Mo(110), with half a layer of O in threefold hollows (2×1), C atom (in C3H9Si; bonded to 3 H and Si; one of 3 alike) of reacted SiMe3(OEt) (split into C3H9Si (on O) and C2H5O (on Mo)), coverage 0.89 per nm² by RPBE ΔSCF on r²SCAN+rVV10 geometries (remark: not checked against measurements; other products may be lower) → core-level C 1s binding-energy shift (relative to C bonded to 3 H and Si in gaseous SiMe3(OEt), after adding the adsorbate-free surface's work function) -0.62 eV